Calculated properties

[PBE] TaWO4 (Cmmm), (010) surface, 7.1 Å film: average DOS within approximately ±0.2 eV of the Fermi level = 0.400 states/eV per atom
[PBEsol] TaHfC2 (P4/mmm), (110) face, thickness t = 9.0 Å: average DOS within approximately ±0.2 eV of the Fermi level = 0.219 states/eV per atom
[PBE] NiCoB2 (Amm2), (010) face, thickness t = 7.3 Å: average DOS within approximately ±0.2 eV of the Fermi level = 0.606 states/eV per atom
[PBE+D2] 1T-TiSe2 (P-3m1): average DOS within approximately ±0.2 eV of the Fermi level = 0.297 states/eV per atom, mean Fermi velocity ⟨v_F⟩ = 3.805 10⁵ m/s
[PBE] AuSr2C (Cmcm), (001) face, thickness t = 10.0 Å: average DOS within approximately ±0.2 eV of the Fermi level = 1.160 states/eV per atom
[PBE] NbZr2HfN4 (P-6m2), (11-20) face, thickness t = 7.7 Å: average DOS within approximately ±0.2 eV of the Fermi level = 0.591 states/eV per atom
[PBEsol] AlB2-type scandium diboride, (11-20) face, thickness t = 6.3 Å (remark: doubtful): average DOS within approximately ±0.2 eV of the Fermi level = 0.604 states/eV per atom
[LDA] cobalt aluminide, film with its surfaces parallel to the (100) planes, thickness t ≈ 8 Å (ordered-cell indices), Si substitution at the outermost Al sites: average DOS within approximately ±0.2 eV of the Fermi level = 1.096 states/eV per atom, spin polarization around the Fermi energy = -33.98 %, maximum spin magnetic moment on a single atom = 0.926 Bohr magnetons